Computed values

compound, space group, functional, computed minimum direct energy gap [eV], computed electronic band gap Eg with SOC included [eV]
KBe2InF8, C2/m, DFT-HSE06, 7.39, 7.34
SrCuGaF6, C2, DFT-HSE06, 3.07, 2.96